DFT results

- CH3OH(ads) → CH3O(ads) + H(ads) on chd-precovered (1.9 nm⁻²) Ru(0001), 1.59 nm² cell, chd: 1,3-cyclohexadiene: harmonic transition-state theory on optB88-vdW//rev-vdW-DF2 (remark: the same calculation in rev-vdW-DF2 missed its lab check on clean surfaces' barriers; any barrier to entering the layer is left out) log10(s_r) at 300 °C, with s_r the reactive sticking coefficient without blocking by the layer -1.3